Simulation summary

We ran PBEsol ΔSCF on r²SCAN+rVV10 geometries on a surface Mo atom (bonded to H and 10 Mo, and to C of the adsorbate; level with the adsorbate-free surface's top heavy atom) beside intact adsorbed MeCHO on adsorbate-free Mo(110) (θ = 0.89 nm⁻²) and found that its binding energy of the Mo 3d5/2 photoemission line (zero at the Fermi level, calibrated using one measured line) is 227.72 eV and its ΔBE(Mo 3d5/2) vs. the substrate peak is -0.18 eV. We ran r²SCAN ΔSCF on a Mo atom (bonded to 2 O at 2.06 to 2.34 Å and 9 Mo at 2.58 to 3.23 Å; in the electrode's outer plane) in a stack of amorphous Al<sub>2</sub>O<sub>3</sub> layer between (110)-oriented molybdenum electrodes with an additional 6.2 oxygen atoms per square nanometre (remark: atoms' shifts narrowly missed their lab check; one small model of the interface; the stack has a lower, rebuilt form) and found that its molybdenum 3d5/2 photoelectron binding energy E<sub>b</sub> below the Fermi level, calibrated to one experimental reference line is 228.12 eV and its Mo 3d CLS vs. mean BE inside the electrode is 0.05 eV. When a Mo atom (bonded to 1 O at 2.32 Å, 8 Mo at 2.57 to 3.19 Å and 1 Hf at 3.46 Å; in the electrode's outer plane) in a stack of monoclinic HfO2(010) between Mo(110) electrodes is calculated with r²SCAN ΔSCF (remark: atoms' shifts narrowly missed their lab check; one small model of the interface), the molybdenum 3d5/2 photoelectron binding energy E<sub>b</sub> below the Fermi level, calibrated to one experimental reference line is 227.99 eV and the Mo 3d CLS vs. mean BE inside the electrode is -0.15 eV. We ran r²SCAN ΔSCF on r²SCAN+rVV10 geometries on a Mo atom (in ClMoO2; bonded to 2 O and Cl, and to N and Ti of the surface) of the adsorbed product of the step MoO2Cl2 → MoO2Cl* + Cl* on clean TiN(100) slab (θ = 0.86 nm⁻²) (remark: its lab check passed, but had no case like this; its calibration, in a metal, may not carry over; the product may have lower forms; less sure for a transition metal in a compound) and found that its binding energy of the Mo 3d5/2 photoemission line (zero at the Fermi level, calibrated using one measured line) is 229.02 eV. We ran RPBE ΔSCF on r²SCAN+rVV10 geometries on a Mo atom (bonded to 6 C, and to 2 Co of the surface) of intact adsorbed Mo(CO)6 on adsorbate-free Co(0001) (θ = 1.19 nm⁻²) (remark: its lab check passed, but had no case like this; its calibration, in a metal, may not carry over; at best metastable, as a reacted form is lower; less sure for a transition metal in a compound) and found that its binding energy of the Mo 3d5/2 photoemission line (zero at the Fermi level, calibrated using one measured line) is 227.89 eV. We ran r²SCAN ΔSCF on r²SCAN+rVV10 geometries on a Mo atom (in Cl3H3MoN2; bonded to N and 3 Cl, and to N of the surface) of the adsorbed product of the step N-MoCl4* + N2H4 → N-MoCl3(NHNH2)* + HCl (earlier: MoCl5 binds at N-H and loses Cl as HCl) on β-Si3N4(0001) with 6.0 NH2 and 6.0 NH per nm² (coverage 0.67 per nm²) (remark: its lab check passed, but had no case like this; its calibration, in a metal, may not carry over; the product may have lower forms; about the mean of a spin-split line; functionals disagree widely; less sure for a transition metal in a compound) and found that its Mo 3d5/2 core ionization energy (relative to the vacuum level of the surface with no adsorbate, calibrated using one experimental peak) is 233.99 eV. We ran HSE06 ΔSCF on r²SCAN+rVV10 geometries on a Mo atom (in ClMoO2; bonded to 2 O and Cl, and to 2 O of the surface) of the adsorbed product of the step O-H* + MoO2Cl2 → O-MoO2Cl* + HCl on OH/H-terminated Ge(100)-(2×1) (one of each per dimer, all OH on the same side of the dimer row) (θ = 0.78 nm⁻²) (remark: its lab check passed, but had no case like this; its calibration, in a metal, may not carry over; the product may have lower forms; less sure, as electrons probably drifted into a level that the hole pulls down; functionals disagree widely; less sure for a transition metal in a compound) and found that its Mo 3d5/2 core ionization energy (relative to the vacuum level of the surface with no adsorbate, calibrated using one experimental peak) is 237.27 eV. When a Mo atom (bonded to 10 Mo at 2.59 to 3.15 Å; in the electrode's outer plane) in a stack of amorphous SiO2 between Mo(110) electrodes with 1.8 more O per nm² is calculated with LAK ΔSCF on r²SCAN geometries (remark: atoms' shifts narrowly missed their lab check; one small model of the interface; the stack has a lower, rebuilt form), the molybdenum 3d5/2 photoelectron binding energy E<sub>b</sub> below the Fermi level, calibrated to one experimental reference line is 227.87 eV and the Mo 3d CLS vs. mean BE inside the electrode is -0.25 eV. When a Mo atom (in ClMoO2; bonded to 2 O and Cl, and to 2 Pd of the surface) of the adsorbed product of the step MoO2Cl2 → MoO2Cl* + Cl* on bare Pd(111) (coverage 0.95 per nm²) is calculated with RPBE ΔSCF on r²SCAN+rVV10 geometries (remark: its lab check passed, but had no case like this; its calibration, in a metal, may not carry over; the product may have lower forms; less sure for a transition metal in a compound), the binding energy of the Mo 3d5/2 photoemission line (zero at the Fermi level, calibrated using one measured line) is 229.62 eV. When a Mo atom (in F5Mo; bonded to 5 F, and to Rh of the surface) of the adsorbed product of the step MoF6 → MoF5* + F* on bare Rh(111) (coverage 1.01 per nm²) is calculated with r²SCAN ΔSCF on r²SCAN+rVV10 geometries (remark: its lab check passed, but had no case like this; its calibration, in a metal, may not carry over; the product may have lower forms; less sure for a transition metal in a compound), the binding energy of the Mo 3d5/2 photoemission line (zero at the Fermi level, calibrated using one measured line) is 230.41 eV. When a Mo atom (in ClMoO2; bonded to 2 O and Cl, and to Si of the surface) of the adsorbed product of the step Si-H* + MoO2Cl2 → Si-MoO2Cl* + HCl on Si(100)-(2×1), with one H on each dimer atom (coverage 0.85 per nm²) is calculated with r²SCAN ΔSCF on r²SCAN+rVV10 geometries (remark: its lab check passed, but had no case like this; its calibration, in a metal, may not carry over; the product may have lower forms; less sure, as electrons probably drifted into a level that the hole pulls down; functionals disagree widely; less sure for a transition metal in a compound), the Mo 3d5/2 core ionization energy (relative to the vacuum level of the surface with no adsorbate, calibrated using one experimental peak) is 235.35 eV.